DFT results

tetragonal Sr2RuNbO6 (I4/m) (+1.6% biaxial strain parallel to (001)) was studied in DFT-PBE, where its magnetic moment equals 0.09 μB per atom.
Within DFT (LDA), monoclinic PtRu2CoSi4 (Pm) is found to have a magnetic moment of 0.01 μB per atom.
rhombohedral MnPtF6 (R-3) was studied in HSEsol (remark: not the ground state), where its magnetic moment equals 0.62 μB per atom.
ZrReS4 (P-6m2) was studied in PBE+D3(BJ) (remark: doubtful), where its magnetic moment equals 0.00 μB per atom.